{"formula": "W(C₂H₄)(a) → W(a) + C₂H₄(a) on the (110) face of tungsten", "xc": "rev-vdW-DF2", "r(W···C) of the scissile bond in the transition structure [Å]": 3.23, "magnitude of the imaginary frequency at the transition state in the rigid-slab approximation [cm⁻¹]": 132, "net Bader charge on the adsorbate in the activated complex [e]": -0.84, "ΔZPE‡ (forward) [eV]": 0.00}